With LAK on r²SCAN geometries, we obtain for an In atom (neighbours O at 2.06, 2.18, 2.20, 2.27 and 2.29 Å; nearest metal Zn at 2.92 Å; 2.08 Å from the defect) at an O vacancy (charge +1; the missing O was bonded to 2 In and 1 Ga; nearest metals In at 2.0 Å, Ga at 2.0 Å, In at 2.1 Å, Ga at 3.3 Å and Zn at 3.5 Å) in amorphous InGaZnO4 quenched at 3 K/ps (remark: not checked against measurements; a learned potential made the glass; it may ionize in a larger cell; the isotropic part lacks core polarization; this form is never the stable one in HSE06) an isotropic ¹¹⁵In hyperfine coupling of 790 MHz, a principal ¹¹⁵In hyperfine value (smallest in size) of 754 MHz, a principal ¹¹⁵In hyperfine value (middle in size) of 758 MHz and a principal ¹¹⁵In hyperfine value (largest in size) of 858 MHz.
With r²SCAN on HSE06 geometries, we obtain for a defect pair of a C substitutional on O and a C substitutional on Si (C_O–C_Si) in α-quartz silicon(IV) oxide (charge +1, spin 1/2, about C1 symmetry, nucleus: O with 1 C at 1.28 Å and 1 Si at 1.71 Å, 2.41 Å from the atom with the most spin) (remark: in a test radical the isotropic part was over 25% off the all-electron value) an isotropic ¹⁷O hyperfine coupling a of -8.95 MHz and an axial ¹⁷O hyperfine coupling b (A∥ = a + 2b) of -9.60 MHz.